- BaZnTiSe$_{4}$ (P4/nbm, tetragonal), (1 0 0) surface, film 8.1 angstroms in thickness: r²SCAN+D3(BJ) theoretical VBM–CBM gap 2.07 eV
- rock-salt SnSe, $\mathrm{Fe_{Sn}}$ defect, on 1 of 16 sublattice sites: r2SCAN meta-GGA (remark: doubtful: the cells may differ in a second way, such as a distortion that only some of them made, so their differences needn't come from the stated change) substitution energy E$_{sub}$ 1.03 eV
- AuAl8 (I4/mmm), (100) surface, 8.5 Å film: DFT-LDA theoretical VBM–CBM gap 0.00 eV
- Pt$_{2}$Au$_{2}$Mg$_{3}$Ag (R$\bar{3}$m, rhombohedral): DFT (PBEsol) V/N 16.5 Å^3/atom